At the PBEsol level, Ca2WSe5 in C2 shows a directionally averaged hole effective mass (harmonic mean) of 1.178 mₑ, a shear modulus (VRH average) of 4.13 GPa, an E_VRH of 11.75 GPa, a VRH Poisson's ratio of 0.421 and a longitudinal wave velocity of the polycrystalline aggregate of 2.516 km/s.
At the r2SCAN level, Mg2HgO3 in P4/nmm shows a theoretical density of 7.165 g cm⁻³, an average nearest-neighbor distance ⟨dNN⟩ of 2.094 angstrom, an a-axis length of 3.147 angstrom, a unit-cell parameter c of 13.91 angstrom and an average distance from the Hg site to its 6 nearest neighbors of 2.433 angstrom.